Within ωB97X-D3(BJ), gaseous GaCl3(SMe2) (name: trichloro(dimethyl sulfide)gallium) is found to have a θ_max(Cl–Ga–S) of 102 °.